zinc-blende BN, Cu on B's site, charge 0, spin 1, about C2v symmetry, nucleus: N with 4 B at 1.55 to 1.57 Å, 4.02 Å from the atom with the most spin, mean of 4 alike
functional: r2SCAN on HSE06 geometries
¹⁴N quadrupole coupling constant e²qQ/h: -0.15 MHz
Voronoi atomic spin population ρ: 0.026 electrons

alpha-GaN, $\mathrm{B_{Ga}}$-$\mathrm{As_{N}}$ associate, charge +1, spin 1/2, about Cs symmetry, nucleus: N with 4 Ga at 1.93 to 1.96 Å, 3.38 Å from the atom with the most spin, mean of 2 alike
functional: r2SCAN on HSE06 geometries
¹⁴N quadrupole coupling constant e²qQ/h: 0.37 MHz
Voronoi atomic spin population ρ: 0.040 electrons